| Crystal | Case | Theory | Remark | NQCC C_Q for ¹⁷O [MHz] | Quadrupolar asymmetry |
|---|---|---|---|---|---|
| low-density amorphous InGaZnO<sub>4</sub> (5.53 g/cm³) | O atom (bonded to 1 Ga and 2 Zn at 1.82 to 1.94 Å), defect-free, melt-quenched sample 6 | DFT (r2SCAN) | such values missed their lab check; a learned potential made the glass | 4.64 | 0.18 |